Calculated properties

Within DD-PBE0 on HSE06 geometries, the Mg–Li complex (Mg_Hf–Li_i) in baddeleyite-type hafnium dioxide (charge 0, spin 1/2, about C1 symmetry, nucleus: O with 3 Hf at 2.03 to 2.15 Å, 2.83 Å from the atom with the most spin) (remark: this charge is never the stable one) is found to have an isotropic ¹⁷O hyperfine coupling a of -5.74 MHz, an axial ¹⁷O hyperfine coupling b (A∥ = a + 2b) of -6.85 MHz, a quadrupole coupling eQVzz/h of ¹⁷O of -1.02 MHz and a net spin on the atom (in its Voronoi cell) of 0.038 electrons.
Within r2SCAN with half a core hole, an O atom (neighbours Zn at 1.89 Å (which has 2 O), Zn at 1.92 Å (4 O), Zn at 1.95 Å (4 O); 2.8 Å from the defect) at an O vacancy (charge 0; the missing O was bonded to 4 Zn; nearest metals Zn at 1.4 Å, Zn at 1.4 Å, Zn at 1.7 Å, Zn at 3.1 Å and Zn at 3.4 Å) in a-GaZnO (Ga:Zn = 1:2) (remark: such values missed their lab check; a learned potential made the glass) is found to have a shift of the onset of the O K-edge absorption (relative to the same atom without the defect) of -0.61 eV and a shift of the centroid of the O K-edge absorption (relative to the same atom without the defect) of -0.31 eV.
Li on Sr's site in Aurivillius-phase SrBi2Ta2O9 (space group Cmc21) was studied in r2SCAN with HSE06 band edges + a polaron self-interaction correction (remark: a charge may not be stable; such peaks were too low in GaN; this method missed its lab check on levels), where its emission peak if radiative (electron capture at charge 0) equals 1.67 eV.
antipolar orthorhombic (Pbca) Hf0.5Zr0.5O2 with Mg on 3.12% of the cation sites and W on 3.12% of the cation sites (stress-free, one quasi-random Hf15Zr15MgWO64 cell) was studied in r2SCAN+rVV10 (remark: not checked against measurements), where its shortest edge of the pseudocubic cell equals 5.003 Å, its middle edge of the pseudocubic cell equals 5.060 Å and its longest edge of the pseudocubic cell equals 5.228 Å.
Within RPBE on r2SCAN geometries, an additional boron atom in the amorphous Zr41Si11N48 matrix (relaxed from the largest voids, mean over sites) (remark: the same calculation in r2SCAN missed its lab check; a learned potential made the glass; single hops understate the barrier to diffusion) is found to have a barrier of the easiest single hop of 1.01 eV and a solution energy at the easiest hop's saddle (against bulk B) of 1.59 eV.
Within HSE06 ΔSCF on r2SCAN geometries, an O atom (of a hydroxyl; neighbours Ga at 1.89 Å (which has 4 O), Ga at 2.11 Å (5 O); H at 0.971 Å; 0.97 Å from the defect) at interstitial H (charge +1; as a hydroxyl; nearest metals Ga at 2.4 Å, Ga at 2.5 Å, Ga at 3.2 Å, Ga at 3.2 Å and In at 3.5 Å) in amorphous mixed oxide of indium, gallium and zinc in the atomic proportions 2:3:1 (remark: a learned potential made the glass; includes a lasting rearrangement of the glass; without the cell's charged background, about 0.2 eV higher per unit of positive charge) is found to have a core-level O 1s binding-energy shift (relative to its element's mean in the defect-free film) of 1.82 eV.
Within HSE06 on r2SCAN geometries, an additional rhodium atom in the amorphous TiO2 matrix (charge +3, Fermi level at mid-gap, mean over cells' lowest sites) (remark: not checked against measurements; a learned potential made the glass) is found to have a solution energy (against a free Rh atom) of -5.53 eV.
Within PBEsol, InN (space group P63mc) (wurtzite structure, in tension along [0001], other stresses relaxed) is found to have a true tensile stress (at 20% tensile strain) of 21.5 GPa.
Within PBEsol on HSE06 geometries, N on O's site next to N on O's site in rutile SnO2 (space group P42/mnm) (charge +1, spin 1/2, about C1 symmetry, nucleus: Sn with 5 O at 2.03 to 2.08 Å and 1 N at 2.13 Å, 2.13 Å from the atom with the most spin) (remark: this charge is never the stable one; the isotropic part lacks core polarization) is found to have an isotropic ¹¹⁹Sn hyperfine coupling a of 329 MHz and an axial ¹¹⁹Sn hyperfine coupling b (A∥ = a + 2b) of 6.60 MHz.
The reaction Sn* + 4 F* + 4 CF3COOH(g) → Sn vacancy + Sn(CF3COO)4(g) + 4 HF(g) at a top Sn atom (originally bonded to 6 F) on SnF4(001) slab (1.65 nm² cell) was studied in RPBE//r2SCAN+rVV10 (remark: r2SCAN+rVV10 missed its lab check on which materials etch), where its overall reaction energy per atom removed equals 2.07 eV.
the surface reaction SiH(CH3)3_ads → SiH(CH3)2_ads + CH3_ads on Ru(0001) with an O precoverage of 9.8 × 10¹⁴ atoms/cm² (1.02 nm² cell) was studied in RPBE//rev-vdW-DF2 (remark: the barrier may be too high, as the path starts above the reactants' lowest state; the layer rearranges into a higher form than its reference, and a lower one may exist; any barrier to entering the layer is left out; DFT didn't follow the whole path), where its energy of the transition state relative to the gas-phase reactant equals 1.79 eV.
Within HISS, a Ge vacancy near the HfO2/Ge(001) interface (3.2 Å into the Ge from interface 1, the upper (001) face of Ge against HfO2, at a site bonded to 4 Ge) (remark: one site in one model; includes a wider rearrangement of the stack; an unsure charge correction; the same calculation in HSE06 missed its lab check) is found to have an effective correlation energy U (charge +3) of 0.21 eV, an effective correlation energy U (charge +2) of 0.49 eV and an effective correlation energy U (charge +1) of 0.56 eV.
A Mn-for-Y substitution in cubic yttrium(III) oxide (space group #206) (charge -1, spin 5/2, on the Y site with 6 O at a mean 2.28 Å, about S6 symmetry, nucleus: Mn with 6 O at 2.30 Å, part of the defect and with the most spin) was studied in r2SCAN on HSE06 geometries (remark: transition-metal guests' couplings missed their lab check; the orbital term is left out, and may be large), where its isotropic ⁵⁵Mn hyperfine coupling a equals -128 MHz and its axial ⁵⁵Mn hyperfine coupling b (A∥ = a + 2b) equals -1.75 MHz.
Within r2SCAN+rVV10, a single W adatom on Ta(110) with Mo in a quarter of its top layer (remark: the added element's arrangement is assumed) is found to have a distance to the nearest Mo atom (at its lowest site) of 2.36 Å, a height above the clean surface's outermost atom (at its lowest site) of 1.63 Å, a Bader charge (at its lowest site) of -0.54 e and a magnitude of its Hirshfeld spin moment (at its lowest site) of 0.00 μB.
Within binary-encounter-Bethe (BEB) theory on Hartree-Fock orbitals with an ωB97M-V threshold, gaseous AsMe2(OiPr) (name: isopropoxydimethylarsine) (remark: not checked against measurements) is found to have an electron energy at the peak of the ionization cross section of 74 eV.
Within PBE0-D3(BJ) on r2SCAN+rVV10 geometries, the reaction P-O + H2S → P-SH + H-O of one molecule with one P-O bond in Si32P4O74 supercell representing PSG with Si/P = 8 (at one 1.58 Å bond picked as typical, with the attacked P bonded to 4 O, and the leaving O to 2 P at an angle of 132° to the bond) (remark: the glass is a bond-switching model; the highest of 2 saddles; a higher saddle may lie on the way) is found to have a calculated gap of the cell at Γ (at the transition state) of 5.49 eV.
Within r2SCAN+rVV10, ZrCp(NMe2)3 adsorbed on α-cristobalite SiO2(101) with 4.9 F per nm² (coverage 0.61 per nm², intact) (remark: not checked against measurements; at best metastable, as a reacted form is lower in r2SCAN+rVV10) is found to have an adsorption energy (negative if bound) of -0.65 eV.
aqueous H2O2 oxidation of the Si–H bond in the SiGe model cluster SiH(GeH3)(OH)–H (3 further explicit waters, etchant at 1 mol/L, multistep oxidation) was studied in B3LYP-D4/C-PCM (remark: this method missed its lab check), where its Gibbs energy rise at 25 °C (between the two points that set ωB97M-V's barrier) equals 113.5 kJ/mol.
Within HSE06, N on O's site next to interstitial H in wurtzite ZnO (space group P63mc) (net spin 1 μB at charge +1 and 0 μB at charge 0, in a metastable form at charge +1) (remark: from an extrapolated curve; such barriers missed their lab check, and real ones can be far lower) is found to have a Marcus capture barrier (electron capture at charge +1) of 0.74 eV, a classical capture barrier from the configuration-coordinate curves (hole capture at charge 0) of 0.09 eV and a Marcus capture barrier (hole capture at charge 0) of 0.11 eV.
Within PW6B95-D3(BJ)//ωB97X-D3(BJ), the gas-phase reaction IrCl3 + N2H4 → Ir(NH2NH)Cl2 + HCl (remark: the same calculation in ωB97M-V missed its lab check on activation energies; strong spin-orbit coupling is left out) is found to have a transition-state enthalpy at 298 K (relative to the separated reactants, triplet path, step 2 of 2) of -63.9 kJ/mol.
Au hopping between interstitial positions in cubic scandium(III) oxide (space group #206) (path: the lowest for long-range travel, charge +1) was studied in r2SCAN (remark: not checked against measurements), where its migration barrier equals 1.27 eV.
the aqueous cleavage of the Si-O bond of Si(OSiH3)2(OH)-OSiH3 (a cluster model of SiO2) by H3PO4 with H3O⁺ (3 further explicit waters, etchant at 1 mol/L, its parts already together, an alternative to the lowest path found, associative path) was studied in LC-ωPBE-D3(BJ)/SMD//B3LYP-D4 (remark: this method missed its lab check), where its Gibbs energy barrier at 25 °C (largest rise from the reactants or any minimum reached first) equals 73.1 kJ/mol.
Within r2SCAN on HSE06 geometries, the N–Sn complex (N_As–Sn_Ga) in cubic gallium(III) arsenide (charge 0, spin 1/2, about C3v symmetry, nucleus: N with 3 Ga at 2.03 Å and 1 Sn at 2.37 Å, part of the defect and with the most spin) (remark: a mean over unlike nuclei or directions) is found to have a quadrupole coupling eQVzz/h of ¹⁴N of -0.41 MHz and a net spin on the atom (in its Voronoi cell) of 0.201 electrons.
Ti randomly substituted for Al in aluminium (Al) (space group #225) (5.8 per 100 lattice sites) was studied in PBEsol, where its shortest distance from Ti to the nearest Ti equals 2.83 Å, its shortest distance from Ti to the nearest Al equals 2.74 Å and its shortest distance from Al to the nearest Al equals 2.71 Å.